Simulation summary

an In vacancy with added H near the interface of amorphous HfO2 on amorphous In2O3, 0.8 Å into the amorphous In2O3 from interface 1 by TASK (remark: one site in one model; the glass itself may hold the carrier; involves a charge at which the stack's own anions bond to each other; the same calculation in HSE06 missed its lab check) -> defect level (+2/-1) above EV of a-In2O3 0.39 eV, defect level (+2/-2) above EV of a-In2O3 0.39 eV